Simulation summary

Within DFT (r2SCAN), vanadium replacing Ti in TiCu₂ [No. 227] (substituted fraction x = 1/8) (remark: doubtful) is found to have a total spin magnetic moment of the cell of 15.93 Bohr magnetons. As replacing S (As_{S}) in potassium bisulfide [No. 63] (substituted fraction x = 1/8) was studied in DFT (PBEsol), where its total spin magnetic moment of the cell equals 1 Bohr magnetons and its highest spin moment of any atom equals 0.289 Bohr magnetons. Within DFT (r2SCAN), a neutral Mg vacancy in MgZn2S2Te [P3m1] (54-atom cell) (remark: doubtful: the moment doesn't fit the electron count, so bands are partly filled on this k-mesh) is found to have a total spin magnetic moment of the cell of 0.997 Bohr magnetons and a highest spin moment of any atom of 0.084 Bohr magnetons. Within r2SCAN+rVV10, vanadium replacing Mo in sodium hexachloromolybdate(III) [No. 163] (substituted fraction x = 1/4) is found to have a total spin magnetic moment of the cell of 11 Bohr magnetons and a highest spin moment of any atom of 2.282 Bohr magnetons.